First-principles data

1. hexagonal IrHfGe (P-62m, hexagonal): DFT (r2SCAN) electrons per atom (filled shells, Ge 4p) 3.0, band centre from the Fermi level (filled shells, Ge 4p) -4.49 eV
2. Sc2ZrP (Cmcm): DFT (r2SCAN) electrons per atom (filled shells, Sc 3d) 1.9, band centre from the Fermi level (filled shells, Sc 3d) -1.44 eV, electrons per atom (filled shells, Zr 4d) 3.2, band centre from the Fermi level (filled shells, Zr 4d) -1.34 eV, electrons per atom (filled shells, P 3p) 4.0, band centre from the Fermi level (filled shells, P 3p) -3.80 eV
3. monoclinic C7H5NSSe (P21/c, monoclinic): r²SCAN+rVV10 electrons per atom (filled shells, Se 4p) 4.3, band centre from the valence band top (filled shells, Se 4p) -1.29 eV, electrons per atom (filled shells, S 3p) 3.7, band centre from the valence band top (filled shells, S 3p) -4.28 eV
4. Yb5Si3 (P63/mcm): DFT (r2SCAN) electrons per atom (filled shells, Yb 5d) 1.7, band centre from the Fermi level (filled shells, Yb 5d) -2.53 eV, electrons per atom (filled shells, Yb 4f) 13.6, band centre from the Fermi level (filled shells, Yb 4f) -0.67 eV, electrons per atom (filled shells, Si 3p) 3.0, band centre from the Fermi level (filled shells, Si 3p) -1.61 eV
5. tetragonal BiBaS2F (P4/nmm, tetragonal): r²SCAN+rVV10 electrons per atom (filled shells, Ba 5p) 5.9, band centre from the valence band top (filled shells, Ba 5p) -10.96 eV, electrons per atom (filled shells, Bi 6s) 1.9, band centre from the valence band top (filled shells, Bi 6s) -10.09 eV, electrons per atom (filled shells, Bi 6p) 2.0, band centre from the valence band top (filled shells, Bi 6p) -3.06 eV
6. tetragonal Pt7MgCa2P3 (I-4m2, tetragonal): DFT (r2SCAN) electrons per atom (filled shells, Pt 5d) 9.0, band centre from the Fermi level (filled shells, Pt 5d) -3.73 eV, electrons per atom (filled shells, P 3p) 3.8, band centre from the Fermi level (filled shells, P 3p) -4.95 eV
7. tetragonal PtRh6V (P4/mmm, tetragonal): DFT (r2SCAN) electrons per atom (filled shells, V 3d) 3.7, band centre from the Fermi level (filled shells, V 3d) -2.29 eV, electrons per atom (filled shells, Rh 4d) 8.2, band centre from the Fermi level (filled shells, Rh 4d) -3.05 eV, electrons per atom (filled shells, Pt 5d) 8.8, band centre from the Fermi level (filled shells, Pt 5d) -3.84 eV
8. MgMnCl6 (C2): r²SCAN+U+rVV10 electrons per atom (filled shells, Mn 3d) 5.0, band centre from the valence band top (filled shells, Mn 3d) -3.88 eV, electrons per atom (filled shells, Cl 3p) 5.5, band centre from the valence band top (filled shells, Cl 3p) -1.74 eV
9. orthorhombic SnGa10Ag2 (Fmmm, orthorhombic): DFT (r2SCAN) electrons per atom (filled shells, Sn 5s) 1.7, band centre from the Fermi level (filled shells, Sn 5s) -6.24 eV, electrons per atom (filled shells, Sn 5p) 2.2, band centre from the Fermi level (filled shells, Sn 5p) -2.64 eV
10. C10H8BCl2N2 (P-1): r²SCAN+rVV10 electrons per atom (filled shells, N 2p) 3.0, band centre from the valence band top (filled shells, N 2p) -7.34 eV, electrons per atom (filled shells, Cl 3p) 5.3, band centre from the valence band top (filled shells, Cl 3p) -4.71 eV
11. monoclinic CoKRbO3 (P21/m, monoclinic): r²SCAN+U electrons per atom (filled shells, O 2p) 5.0, band centre from the valence band top (filled shells, O 2p) -2.29 eV
12. orthorhombic TiCrLaBaO6 (Pmma, orthorhombic): r²SCAN+U electrons per atom (filled shells, Cr 3d) 4.1, band centre from the valence band top (filled shells, Cr 3d) -2.46 eV, electrons per atom (filled shells, Ti 3d) 1.9, band centre from the valence band top (filled shells, Ti 3d) -4.22 eV, electrons per atom (filled shells, O 2p) 5.0, band centre from the valence band top (filled shells, O 2p) -3.27 eV
13. MnFeO4 (P2/c): r²SCAN+U electrons per atom (filled shells, Mn 3d) 4.7, band centre from the Fermi level (filled shells, Mn 3d) -4.22 eV, electrons per atom (filled shells, Fe 3d) 5.6, band centre from the Fermi level (filled shells, Fe 3d) -6.08 eV, electrons per atom (filled shells, O 2p) 4.9, band centre from the Fermi level (filled shells, O 2p) -3.17 eV
14. orthorhombic CuCoYLa (Amm2, orthorhombic): DFT (r2SCAN) electrons per atom (filled shells, La 5d) 2.5, band centre from the Fermi level (filled shells, La 5d) -1.81 eV, electrons per atom (filled shells, La 4f) 0.2, band centre from the Fermi level (filled shells, La 4f) -1.31 eV, electrons per atom (filled shells, Y 4d) 2.1, band centre from the Fermi level (filled shells, Y 4d) -1.72 eV
15. orthorhombic Ru6FeV5 (Cmmm, orthorhombic): DFT (r2SCAN) electrons per atom (filled shells, V 3d) 3.8, band centre from the Fermi level (filled shells, V 3d) -2.78 eV, electrons per atom (filled shells, Fe 3d) 6.4, band centre from the Fermi level (filled shells, Fe 3d) -3.79 eV, electrons per atom (filled shells, Ru 4d) 7.3, band centre from the Fermi level (filled shells, Ru 4d) -3.48 eV
16. monoclinic SnAgRbBr4 (P21/m, monoclinic): r²SCAN+rVV10 electrons per atom (filled shells, Rb 4p) 6.0, band centre from the valence band top (filled shells, Rb 4p) -10.09 eV, electrons per atom (filled shells, Ag 4d) 9.9, band centre from the valence band top (filled shells, Ag 4d) -2.29 eV, electrons per atom (filled shells, Sn 5s) 1.9, band centre from the valence band top (filled shells, Sn 5s) -5.01 eV
17. CaYGa2Al2 (P-3m1): DFT (r2SCAN) electrons per atom (filled shells, Al 3p) 2.4, band centre from the Fermi level (filled shells, Al 3p) -2.59 eV
18. triclinic C32H22Cl2N2O4Pd (P-1, triclinic): r²SCAN+rVV10 electrons per atom (filled shells, C 2p) 2.7, band centre from the valence band top (filled shells, C 2p) -5.06 eV, electrons per atom (filled shells, O 2p) 4.5, band centre from the valence band top (filled shells, O 2p) -4.79 eV, electrons per atom (filled shells, Cl 3p) 5.6, band centre from the valence band top (filled shells, Cl 3p) -1.63 eV
19. monoclinic Pd3MgB (C2, monoclinic): DFT (r2SCAN) electrons per atom (filled shells, Pd 4d) 9.3, band centre from the Fermi level (filled shells, Pd 4d) -3.39 eV, electrons per atom (filled shells, B 2p) 2.5, band centre from the Fermi level (filled shells, B 2p) -4.44 eV
20. monoclinic SnGa3Pt2Sc2 (Cm, monoclinic): DFT (r2SCAN) electrons per atom (filled shells, Sc 3d) 1.8, band centre from the Fermi level (filled shells, Sc 3d) -2.28 eV, electrons per atom (filled shells, Pt 5d) 8.9, band centre from the Fermi level (filled shells, Pt 5d) -4.16 eV, electrons per atom (filled shells, Ga 4s) 1.1, band centre from the Fermi level (filled shells, Ga 4s) -7.30 eV
21. monoclinic BaSeHI (C2/m, monoclinic): r²SCAN+rVV10 electrons per atom (filled shells, I 5p) 5.8, band centre from the valence band top (filled shells, I 5p) -1.54 eV
22. VMnGa2 (P4/mmm): DFT (r2SCAN) electrons per atom (filled shells, Ga 4p) 2.5, band centre from the Fermi level (filled shells, Ga 4p) -3.97 eV
23. ScTaRh2 (P4/mmm): DFT (r2SCAN) electrons per atom (filled shells, Sc 3d) 1.8, band centre from the Fermi level (filled shells, Sc 3d) -2.73 eV, electrons per atom (filled shells, Ta 5d) 3.8, band centre from the Fermi level (filled shells, Ta 5d) -3.00 eV, electrons per atom (filled shells, Rh 4d) 8.3, band centre from the Fermi level (filled shells, Rh 4d) -3.26 eV
24. tetragonal BiAu2Mg (P4/mmm, tetragonal): DFT (r2SCAN) electrons per atom (filled shells, Au 5d) 9.8, band centre from the Fermi level (filled shells, Au 5d) -4.77 eV, electrons per atom (filled shells, Bi 6s) 2.0, band centre from the Fermi level (filled shells, Bi 6s) -10.95 eV, electrons per atom (filled shells, Bi 6p) 3.4, band centre from the Fermi level (filled shells, Bi 6p) -3.31 eV
25. monoclinic Ca2SrBa3S6 (C2/m, monoclinic): r²SCAN+rVV10 electrons per atom (filled shells, Ba 5p) 6.0, band centre from the valence band top (filled shells, Ba 5p) -11.63 eV, electrons per atom (filled shells, S 3p) 5.5, band centre from the valence band top (filled shells, S 3p) -1.04 eV
26. monoclinic U2Tl3LiS6 (C2/m, monoclinic): r²SCAN+rVV10 electrons per atom (filled shells, Tl 6s) 1.9, band centre from the Fermi level (filled shells, Tl 6s) -5.22 eV, electrons per atom (filled shells, Tl 6p) 0.9, electrons per atom (filled shells, U 6d) 2.4, electrons per atom (filled shells, U 5f) 2.9, band centre from the Fermi level (filled shells, U 5f) -1.18 eV
27. GaCrF3 (P-1): r²SCAN+U+rVV10 electrons per atom (filled shells, F 2p) 5.6, band centre from the valence band top (filled shells, F 2p) -6.04 eV
28. rhombohedral InAuBa6 (R-3, rhombohedral): DFT (r2SCAN) electrons per atom (filled shells, In 5p) 3.3, band centre from the valence band top (filled shells, In 5p) -0.93 eV
29. SnClF (Pnma): r²SCAN+rVV10 electrons per atom (filled shells, F 2p) 5.6, band centre from the valence band top (filled shells, F 2p) -4.47 eV
30. monoclinic Al6Pt3La (P21/m, monoclinic): DFT (r2SCAN) electrons per atom (filled shells, La 5d) 2.2, band centre from the Fermi level (filled shells, La 5d) -2.13 eV, electrons per atom (filled shells, La 4f) 0.1, band centre from the Fermi level (filled shells, La 4f) -1.75 eV, electrons per atom (filled shells, Pt 5d) 9.0, band centre from the Fermi level (filled shells, Pt 5d) -4.18 eV
31. Ca2NpVO6 (P21/c): r²SCAN+U electrons per atom (filled shells, O 2p) 4.9, band centre from the valence band top (filled shells, O 2p) -3.92 eV
32. rhombohedral SrMn3C4O12 (R32, rhombohedral): r²SCAN+U electrons per atom (filled shells, Mn 3d) 5.2, band centre from the valence band top (filled shells, Mn 3d) -2.29 eV, electrons per atom (filled shells, C 2p) 1.4, band centre from the valence band top (filled shells, C 2p) -7.25 eV, electrons per atom (filled shells, O 2p) 4.9, band centre from the valence band top (filled shells, O 2p) -4.43 eV